Computed values

* Cu₄PS (P4/mmm): r2SCAN V/N 14 Å3/atom